{"compound": "(0001) surface of β-Si3N4 bearing 6.0 NH2 and 6.0 NH per square nanometer", "system": "band of the wag of H bonded to two B (mixed with the twist of BH2 bonded to B and N; wag of BH2 bonded to B and N; one mode per cell) at the reacting site after the step N-H* + B2H6 → N-B2H5* + H2, 1.5 nm² per periodic cell", "method": "PBEsol", "remark": "such values missed their lab check in r2SCAN+rVV10; the product may have lower forms", "harmonic wavenumber [1/cm]": 1017}
{"compound": "OH-terminated α-cristobalite SiO2(101) with 4.9 single Si-OH groups per nm²", "system": "band of the O-H stretch of OH bonded to Si (one mode per cell) at the reacting site after the step O-HfCl3* + H2O2 → O-HfCl2(OOH)* + HCl (earlier: HfCl4 binds at O-H and loses Cl as HCl), 1.6 nm² per periodic cell", "method": "r2SCAN+rVV10", "remark": "such values missed their lab check in r2SCAN+rVV10; the product may have lower forms", "harmonic wavenumber [1/cm]": 3804, "band position with Morse anharmonic correction [1/cm]": 3615, "ν̃_harm with H replaced by ²H [1/cm]": 2771}
{"compound": "otherwise H-covered Si(001)-2×1", "system": "band of the Ge-B stretch of BH2 bonded to Ge and Si (mixed with the Si-B stretch of BH2 bonded to Ge and Si; one mode per cell) at the reacting site after the step B2H6(g) → BH3* + BH3(g) (at the two atoms of one dimer (bare Si and bare Ge)), 2.4 nm² cell", "method": "r2SCAN+rVV10", "remark": "the product may have lower forms", "harmonic wavenumber [1/cm]": 507, "ν̃_harm with H replaced by ²H [1/cm]": 476}
{"compound": "bare Ru(0001)", "system": "band of the up-and-down vibration of H bonded to three Ru (2 modes per cell) at the reacting site after the step SiH2Cl* → SiH2* + Cl* (earlier: SiH2Cl2 dissociates at its bond to Cl), 1.0 nm² cell", "method": "rev-vdW-DF2", "remark": "such values missed their lab check in r2SCAN+rVV10; two H had left the Si atom beforehand, which the equation doesn't show; the product may have lower forms", "intensity-weighted band centre (harmonic) [1/cm]": 1146}
{"compound": "bare amorphous InGaZnO4", "system": "band of the symmetric Zn-O stretch of O bonded to Al and three Zn (mixed with the motion of the slab's own bonds; one mode per cell) at the reacting site before the step AlMe2* → AlMe* + Me* (earlier: AlMe3 monomer dissociates at its bond to Me), 1.2 nm² per periodic cell", "method": "rev-vdW-DF2", "remark": "such values missed their lab check in r2SCAN+rVV10; one small patch, and a learned potential made the glass; less sure, as it couples to atoms that were held", "harmonic wavenumber [1/cm]": 504}
{"compound": "hydroxylated monoclinic HfO2(-111), with 2.3 terminal OH and 2.3 bridging OH per nm²", "system": "band of the bend of OH bonded to Al and Hf (mixed with the Al-C stretch of CH2 bonded to Al and C; the lower in wavenumber of 2 such; one mode per cell) at the reacting site after the step O-H* + AlEt3 → O-AlEt2* + C2H6, 1.3 nm² cell", "method": "r2SCAN+rVV10", "remark": "such values missed their lab check in r2SCAN+rVV10; the product may have lower forms", "harmonic wavenumber [1/cm]": 590}
{"compound": "wurtzite GaN", "space_group": "P63mc", "system": "interstitial N next to interstitial N, charge +1, C1 symmetry, local vibrational mode: the highest of 7, shared by the defect's N and N", "method": "PBEsol at r2SCAN's lattice", "harmonic wavenumber [1/cm]": 1225}